When FePtSi2 (Pmn21) is calculated with DFT (PBEsol) (remark: the magnetic order is undecided), the net magnetic moment μ is 0.00 μB per atom.

We ran diffusion Monte Carlo on cohesion (with LDA's fixed nodes) on C3H (R-3m) and found that its DMC cohesive energy is 6.38 eV per atom.

We ran r2SCAN meta-GGA on Hf2 Li3 Na1 S6 (C2/m) (no spin) and found that its ρ is 4.05 g/cm³ and its cohesive energy is 4.64 eV per atom.

We ran r2SCAN meta-GGA on Al2 Cr1 Ge2 Mo1 (C2) and found that its net magnetic moment μ is 0.33 μB per atom.

We ran r2SCAN meta-GGA on the La2 O3(013) surface (Pnma) and found that its surface energy is 0.90 J/m2.

We ran r2SCAN meta-GGA on Ge1 Os2 Re2 Tc5 (Amm2) and found that its shear modulus μ is 140 GPa and its modulus of elasticity is 369 GPa.

When Al2 Cu2 O5 (Pna21) is calculated with r2SCAN meta-GGA, the ρ is 5.19 g/cm³, the formation energy with respect to competing phases is 109 meV atom⁻¹ and the cohesive energy is 5.31 eV per atom.

When Co1 Fe1 Si1 Ti2 (P4/nmm) is calculated with r2SCAN meta-GGA, the maximum local moment m_max is 0.86 μB, the μ_0M_s is 0.06 T and the absolute spin polarisation at the Fermi level is 30 %.

When Al1 C1 Mn3 (Pm-3m) (double counting: fixed, bands: r2scan, kelvin: 600) is calculated with r2SCAN+DMFT at 600 K with a fixed double counting, paramagnetic, the charge gap of the paramagnetic DMFT solution is 0.0 eV, the maximum single-axis long-lived local moment of the paramagnetic phase from DMFT is 1.64 μB and the largest single-axis instantaneous local moment from dynamical mean-field theory is 2.48 μB.

When Fe3 Ru1 Y2 (R-3m) is calculated with r2SCAN meta-GGA, the net magnetic moment μ is 1.16 μB per atom.

When Mo(NH3)F6 (Cm) is calculated with HSE06 hybrid DFT, the calculated band-gap energy is 4.56 eV.

When Mn1 Nb7 Se14 (P-6) is calculated with r2SCAN+rVV10, the maximum local moment m_max is 4.34 μB, the μ_0M_s is 0.00 T, the absolute spin polarisation at the Fermi level is 0.00 % and the ferromagnetic stabilization energy relative to the lowest competing magnetic order is -40 meV per magnetic atom.